According to r2SCAN-D4/SMD//B3LYP-D4 with 12 explicit outer waters, [TiOCl2(H2O)3](aq) + H⁺(aq) + Cl⁻(aq) = [TiCl3(OH)(H2O)2](aq) + H2O (remark: not checked against measurements, and ωB97M-V/SMD's mean absolute error on binding constants is 1.8 log units) has a logarithmic equilibrium constant log K at 25 °C of -3.3.
At the r2SCAN+rVV10//rev-vdW-DF2 level, the reaction HCN* → CH* + N* on Si-terminated tetragonal MoSi2(112) (remark: the same calculation in rev-vdW-DF2 missed its lab check; the surface itself rearranges) shows an activation energy from the adsorbed reactant of 1.12 eV and an apparent activation barrier, referenced to the gas-phase reactant of -0.70 eV.
According to ωB97M-V/SMD//B3LYP-D4, the aqueous cleavage of the B-O bond of [B(OH)3-OSiH3]⁻ (a cluster model of borosilicate glass) by HF with H3O⁺ (3 further explicit waters, etchant at 1 mol/L, its parts already together, dissociative path) (remark: this method missed its lab check) has an overall free-energy barrier ΔG‡ (25 °C, largest climb from the reactants or any earlier minimum) of 30.1 kJ/mol and a decadic logarithm of the Eyring–Polanyi rate per bond in s⁻¹ at 25 °C with the pre-formed etchant complex at 1 mol dm⁻³ of 7.5.
At the ωB97M-V without VV10//ωB97X-D3(BJ) level, gaseous PH2(NHMe) (name: (methylamino)phosphine) (remark: not checked against measurements) shows a mean static electronic polarizability volume α′ of 7.53 Å³.